formula	case	theory	Pt–Cl bond length (avg.) [angstrom]	mean Pt–O(hydroxido) bond length [angstrom]	number of solute–H···OH₂ hydrogen bonds to the outer waters	no. of H-bonds accepted from outer H₂O
aqueous species PtCl4(OH)2²⁻	octahedral, S = 0	B3LYP-D4/C-PCM with 12 explicit outer waters	2.364	2.024	0.00	8
aqueous species PtCl3(OH)3²⁻	octahedral, S = 0	B3LYP-D4/C-PCM with 12 explicit outer waters	2.365	2.025	2	7